First-principles data

DFT (r2SCAN) gives tetragonal Ni2VTiGe4 (I4/mmm, tetragonal) an atomic volume of 13.6 Å³/atom.